[optB88-vdW] Cd1 Cu1 (Pm-3m), in the CuZn lattice: density of states within about 0.2 eV of the Fermi energy = 0.217 states/eV per atom, Fermi velocity averaged over the Fermi surface = 15.27 10⁵ m/s